Calculated properties

We ran PBEsol on GeSiO4 (Cmmm) and found that its θD from the mean sound velocity is 904.6 K.
We ran PBEsol on ordered In₀.₂₅Al₀.₇₅N (P3m1) (under uniaxial strain of +3% in the [0001] direction) and found that its E_strained − E_unstrained is 9.840 meV per atom and its σ (uniaxial, tension positive) is 9.287 GPa.
We ran GW (G0W0@r2SCAN) on ordered Ge₀.₄Sn₀.₆S₀.₈Se₁.₂ (P3m1) and found that its calculated band gap is 0.75 eV.
We ran PET-MAD-S 1.6+D3(BJ) (machine-learned potential) on Cu₃CsSe₂ (P3̄m1) and found that its Hill-averaged shear modulus GH is 6.63 GPa, its polycrystalline Young's modulus (Hill) is 17.79 GPa, its c11 is 34.59 GPa, its c12 is 12.05 GPa, its c13 is 16.18 GPa and its c33 is 18.25 GPa.
We ran PBEsol on InCuAsO4 (I-4) (on the lattice of AgCuAsO4) (remark: without LO-TO splitting) and found that its highest-frequency Γ mode without LO–TO splitting is 728 cm⁻¹.
We ran SevenNet-0 (machine-learned potential) on NiVBaP₂ (I4̄m2) (under biaxial strain of +1.6% in the (110) plane, other dimensions fixed) and found that its lowest zone-centre optic mode frequency (negative when imaginary) is 73.70 cm⁻¹.
We ran PET-OMAD-S (machine-learned potential) on RuPt (P4/mmm) (+2.25% shear strain between [100] and [001]) and found that its E_strained − E_unstrained is 4.463 meV per atom and its shear stress τ is 4.465 GPa.
We ran HSE06 on ZrSrSi₂O₇ (C2) and found that its calculated band gap is 6.47 eV.
When AuAsO2 (P21/m) is calculated with PBEsol, the calculated density is 8.719 g/cm³, the average distance from each atom to its closest neighbor is 1.918 Å, the unit-cell edge length a is 6.118 Å, the cell parameter along the b axis is 3.061 Å, the c is 6.647 Å and the conventional unit cell angle β is 111.6 deg.
When ordered MgSe₀.₅Te₀.₅ (R3̄m) ((0001) biaxial strain, ε = -0.8%) is calculated with r²SCAN, the volume per atom is 23.0 A^3/atom.
We ran WC on CuNiBaSi (P6₃mc) and found that its volume per atom is 19.9 A^3/atom.
We ran GFN1-xTB (tight binding) on ordered Sn₀.₁₂₅Ge₀.₂₅Si₀.₆₂₅ (P4̄2m) (under uniaxial strain of -1% in the [001] direction) and found that its volume per atom is 23.5 A^3/atom.
We ran LDA on Ag2AlBTeSe3 (P1) (remark: doubtful: it includes the strain energy of another functional's geometry) and found that its E_form is -0.23 eV per atom.
When AlGaAg₂Sr (Imm2) is calculated with HSE06, the calculated band gap is 0.00 eV.
When MgLi₂Br₄ (Cmmm) is calculated with HSE06, the calculated band gap is 5.84 eV.
We ran r²SCAN on CsInH4 (F-43m) and found that its static dielectric constant ε0 is 5.8.